{"compound": "hexagonal barium zinc orthosilicate (BaZnSiO4)", "space_group": "No. 173", "method": "r2SCAN+rVV10", "formation enthalpy [eV per atom]": -2.8}
{"compound": "NiOsTe4", "space_group": "P21/c", "method": "r²SCAN", "D_calc [g/cm^3]": 9.24, "crystal binding energy relative to isolated atoms [eV per atom]": 3.77, "electronic DOS g(EF) [per eV per atom]": 0.112}
{"compound": "monoclinic BaLa2WO7", "space_group": "No. 14", "method": "r2SCAN+rVV10", "bulk modulus K [GPa]": 113}
{"compound": "trigonal Mg3Al2N4", "space_group": "No. 164", "method": "HSE", "calculated minimum direct band gap [eV]": 2.93, "D_calc [g/cm^3]": 3.06, "formation energy ΔEcp relative to the most competing phases [meV atom⁻¹]": 185, "experiment": "Mg3Al2N4 (hexagonal): density 3.05 g/cm³"}